First-principles data

According to rev-vdW-DF2 on r²SCAN+rVV10 geometries, one Na atom on free-standing monolayer 1H-MoSe2 with one Mo vacancy (remark: not checked against measurements; leaving the opening costs more) has a penetration barrier through the sheet from the landing site of 0.94 eV and a ΔE‡ for passage through the sheet from the most stable site of 0.99 eV. According to HSE06+rVV10 on r²SCAN+rVV10 geometries, Ti adatom on free-standing 1L 1H-MoSe$_{2}$ with one top-face Se atom exchanged for O (remark: not checked against measurements; from below, a trap on the path costs more to leave; assumes that the spin changes freely) has a penetration barrier from above, relative to the landing site of 1.04 eV and an activation energy for passing through the sheet from below, starting from the landing site of 0.17 eV. According to rev-vdW-DF2 on r²SCAN+rVV10 geometries, one Mg atom on a free-standing 1H-MoSe$_{2}$ monolayer with an Se tetravacancy, two adjacent sites vacant in both the top and bottom faces (remark: not checked against measurements; assumes that the spin changes freely; leaving the opening costs more) has a penetration barrier through the sheet from the landing site of 0.74 eV and a ΔE‡ for passage through the sheet from the most stable site of 0.94 eV. At the rev-vdW-DF2 on r²SCAN+rVV10 geometries level, one Fe atom on free-standing pristine monolayer 1H-WS2 (remark: not checked against measurements) shows a penetration barrier through the sheet from the landing site of 2.57 eV. At the rev-vdW-DF2 on r²SCAN+rVV10 geometries level, a lone Ir atom on free-standing trigonal-prismatic (1H) monolayer MoS$_{2}$ with two O replacing the stacked S pair of one column (remark: not checked against measurements) shows a penetration barrier through the sheet from the landing site of 3.00 eV. According to rev-vdW-DF2 on r²SCAN+rVV10 geometries, one Ta atom on free-standing pristine monolayer 1T-TiS2 (remark: not checked against measurements; a trap on the path costs more to leave) has a penetration barrier through the sheet from the landing site of 0.77 eV. According to r²SCAN+rVV10, one Hf atom on free-standing monolayer graphene with a pore from four removed atoms (one C and its three nearest neighbours) edged by 6 atoms each bearing one H (remark: not checked against measurements; assumes that the spin changes freely; leaving the opening costs more) has a penetration barrier through the sheet from the landing site of 0.18 eV. At the r²SCAN+rVV10 level, lone tin adatom on suspended monolayer 1H-WS$_{2}$ with one W and three of its coordinating S atoms missing, cut from the upper surface (remark: not checked against measurements; leaving the opening costs more) shows a penetration barrier from above, relative to the landing site of 0.65 eV and an activation energy for passing through the sheet from below, starting from the landing site of 0.87 eV. According to HSE06+rVV10 on r²SCAN+rVV10 geometries, InSe monolayer, free-standing, with one top-side Se point vacancy and one Hf atom (remark: not checked against measurements; may not be converged; the atom pulls one of the sheet's from its place; a trap on the path costs more to leave; the highest hop lies on one face, not in the crossing) has a penetration barrier from above, relative to the landing site of 0.48 eV and an activation energy for passing through the sheet from below, starting from the landing site of 0.75 eV. According to r²SCAN+rVV10, lone gold adatom on suspended monolayer 1H-MoSe$_{2}$ with one Mo and three of its coordinating Se atoms missing, cut from the upper surface (remark: not checked against measurements; a trap on the path costs more to leave; from below, a trap on the path costs more to leave; leaving the opening costs more) has a penetration barrier from above, relative to the landing site of 0.16 eV and an activation energy for passing through the sheet from below, starting from the landing site of 0.04 eV. According to rev-vdW-DF2 on r²SCAN+rVV10 geometries, one Li atom adsorbed on a freestanding 1H-MoS$_{2}$ monolayer bearing one upper-surface V_S, at 2% biaxial tension (remark: not checked against measurements; assumes that the spin changes freely) has a penetration barrier from above, relative to the landing site of 4.36 eV and an activation energy for passing through the sheet from below, starting from the landing site of 4.31 eV. According to r²SCAN+rVV10, one Sb atom on free-standing monolayer 1H-MoSe2 with two neighbouring empty Se columns (remark: not checked against measurements; leaving the opening costs more) has a penetration barrier through the sheet from the landing site of 1.36 eV. At the rev-vdW-DF2 on r²SCAN+rVV10 geometries level, single In atom on freestanding 1T-HfS$_{2}$ monolayer with one S vacancy in the top S layer (remark: not checked against measurements) shows a penetration barrier from above, relative to the landing site of 3.73 eV and an activation energy for passing through the sheet from below, starting from the landing site of 3.49 eV. According to rev-vdW-DF2 on r²SCAN+rVV10 geometries, single Ta atom on freestanding 1T-PtSe$_{2}$ monolayer with one Se vacancy in the top Se layer (remark: not checked against measurements; may not be converged; from below, a trap on the path costs more to leave; assumes that the spin changes freely) has a penetration barrier from above, relative to the landing site of 2.95 eV and an activation energy for passing through the sheet from below, starting from the landing site of 0.08 eV. According to r²SCAN+rVV10, Mn single atom on defective free-standing 1H-WS$_{2}$ monolayer with one missing W atom (remark: not checked against measurements; the atom falls into the opening, which then holds it; leaving the opening costs more) has a penetration barrier through the sheet from the landing site of 0.00 eV. At the r²SCAN+rVV10 level, one strontium atom on a free-standing graphene sheet with a single carbon vacancy (remark: not checked against measurements) shows a penetration barrier through the sheet from the landing site of 7.18 eV. At the rev-vdW-DF2 on r²SCAN+rVV10 geometries level, one Ru atom on free-standing graphene with a single C vacancy (remark: not checked against measurements; leaving the opening costs more) shows a penetration barrier through the sheet from the landing site of 4.01 eV. At the HSE06+rVV10 on r²SCAN+rVV10 geometries level, Ni (single atom) / free-standing pristine 1L 1T-ZrS$_{2}$ (remark: not checked against measurements) shows a penetration barrier through the sheet from the landing site of 2.49 eV. According to rev-vdW-DF2 on r²SCAN+rVV10 geometries, In adatom on a free-standing 1H-MoS$_{2}$ monolayer with a V_S2 column vacancy (top and bottom S of the same column missing) (remark: not checked against measurements) has a penetration barrier through the sheet from the landing site of 4.47 eV. At the RPBE on r²SCAN+rVV10 geometries level, one Co atom on free-standing monolayer 1T-HfS2 with one S vacancy in the upper face (remark: not checked against measurements) shows a penetration barrier from above, relative to the landing site of 1.30 eV and an activation energy for passing through the sheet from below, starting from the landing site of 2.20 eV. According to RPBE on r²SCAN+rVV10 geometries, one Al atom on free-standing monolayer h-BN with a single B vacancy (remark: not checked against measurements; leaving the opening costs more) has a penetration barrier through the sheet from the landing site of 0.55 eV. According to HSE06+rVV10 on r²SCAN+rVV10 geometries, one Re atom on free-standing pristine hexagonal bilayer SiO2 (remark: not checked against measurements) has a penetration barrier through the sheet from the landing site of 1.46 eV. According to rev-vdW-DF2 on r²SCAN+rVV10 geometries, single Cr atom on free-standing graphene with a six-atom vacancy (one ring removed) whose 6 edge atoms are each terminated by one H (remark: not checked against measurements; assumes that the spin changes freely) has a penetration barrier through the sheet from the landing site of 1.20 eV. According to r²SCAN+rVV10, one Au atom on free-standing graphene with a single C vacancy under 2% biaxial tensile strain (remark: not checked against measurements; leaving the opening costs more) has a penetration barrier through the sheet from the landing site of 1.97 eV. At the rev-vdW-DF2 on r²SCAN+rVV10 geometries level, one Co atom on free-standing graphene with a six-atom hole (one ring) whose 6 rim atoms each carry one H (remark: not checked against measurements; assumes that the spin changes freely) shows a penetration barrier through the sheet from the landing site of 0.62 eV. At the HSE06+rVV10 on r²SCAN+rVV10 geometries level, one Sr atom on free-standing monolayer 1H-MoS2 with one Mo vacancy (remark: not checked against measurements; leaving the opening costs more) shows a penetration barrier through the sheet from the landing site of 0.88 eV. According to rev-vdW-DF2 on r²SCAN+rVV10 geometries, isolated Sb atom on suspended pristine graphene (remark: not checked against measurements; assumes that the spin changes freely) has a penetration barrier through the sheet from the landing site of 11.15 eV. At the RPBE on r²SCAN+rVV10 geometries level, one Ir atom on free-standing graphene with a single C vacancy under 4% biaxial tensile strain (remark: not checked against measurements; leaving the opening costs more) shows a penetration barrier through the sheet from the landing site of 1.89 eV. At the HSE06+rVV10 on r²SCAN+rVV10 geometries level, Nb adatom on free-standing single-layer hexagonal BN with a four-atom vacancy (one N plus its three nearest neighbours) whose 6 rim atoms are singly H-terminated (remark: not checked against measurements; a trap on the path costs more to leave; assumes that the spin changes freely) shows a penetration barrier through the sheet from the landing site of 0.94 eV. At the r²SCAN+rVV10 level, isolated Re atom on suspended pristine graphene (remark: not checked against measurements; assumes that the spin changes freely) shows a penetration barrier through the sheet from the landing site of 5.70 eV. At the RPBE on r²SCAN+rVV10 geometries level, lone Mn atom on a substrate-free pristine hexagonal bilayer SiO$_{2}$ membrane (remark: not checked against measurements) shows a penetration barrier through the sheet from the landing site of 1.61 eV. According to RPBE on r²SCAN+rVV10 geometries, one Sb atom on free-standing monolayer 1H-MoS2 with Re in place of one Mo (remark: not checked against measurements; a trap on the path costs more to leave) has a penetration barrier through the sheet from the landing site of 6.16 eV.